Q: What does DFT-HSE06 give for La2O3 [P-4m2]?
A: The calculated smallest direct gap is 3.600 eV.
Measurements on La2O3 (C-form, Ia-3) find an optical gap of 5.6 eV (film, onset of strong absorption, UV absorption edge).

Task: estimate the DFT-r2SCAN result for GeHfN4Si [Cm] (under biaxial strain of +1.2% in the (001) plane).
Answer: calculated smallest direct gap 1.835 eV